First-principles data

CdZn₂Te₃ (No. 9) by r²SCAN => hydrostatic piezoelectric strain constant 0.117 pC/N, largest shear piezoelectric strain constant 1.4 pC/N, k²_max (thickness-shear mode) 0.1 %
Ca₃Ga₄O₉ (No. 35) by r2SCAN+rVV10 => hydrostatic piezoelectric strain constant 1.2 pC/N, lowest principal piezoelectric d coefficient (E ∥ polar axis) -0.8 pC/N, largest shear piezoelectric strain constant 7.3 pC/N, k²_max (thickness-shear mode) 2.2 %
MgZnS2 (P-4m2) by r2SCAN+rVV10 => hydrostatic piezoelectric strain constant 0.0 pC/N, largest shear piezoelectric strain constant 7.9 pC/N, k²_max (thickness-shear mode) 3.28 %
Mg₃Ge₉B₃₆C (No. 160) by r²SCAN => hydrostatic piezoelectric strain constant 5.3 pC/N, lowest principal piezoelectric d coefficient (E ∥ polar axis) -0.6 pC/N, largest shear piezoelectric strain constant 5.2 pC/N, k²_max (thickness-shear mode) 2.4 %